Simulation summary

formula, symmetry, system, theory, result
cubic Li2TaNbO6, Fm-3m, -, r2SCAN meta-GGA, a-axis length 7.865 Å; crystallographic density Dx 5.238 g/cc; ⟨dNN⟩ 2.128 Å; shortest Li–neighbor distance in the first coordination shell 2.781 Å; longest Li bond length in the first coordination shell 2.781 Å
SnGe2SiO8, P2/m, +0.5% biaxial strain in the (001) plane, DFT (PBEsol), a-axis length 4.446 Å; unit-cell edge length b 2.938 Å; unit cell dimension c 8.937 Å; crystallographic density Dx 5.975 g/cc; ⟨dNN⟩ 1.869 Å; shortest Si–neighbor distance in the first coordination shell 1.782 Å